crystal, symmetry, method, result
hexagonal strontium nickelate, "P63/mmc, No. 194", r2SCAN+U shifted to the HSE06 gap, threshold energy for direct absorption of 1 per micrometer 3.44 eV; calculated E_onset − Eg 0.41 eV; threshold energy for direct absorption of 10 per micrometer 3.66 eV; optical absorption coefficient for vertical transitions at a wavelength of 589 nm 0.00 per μm; ideal solar cell efficiency for a 0.5 μm thick absorber with direct absorption only 1.4 %
PdCu2Au, P4/mmm, r2SCAN, ⟨V_Bader⟩(Pd) 15.7 Å3; ⟨V_Bader⟩(Cu) 11.0 Å3; ⟨V_Bader⟩(Au) 17.8 Å3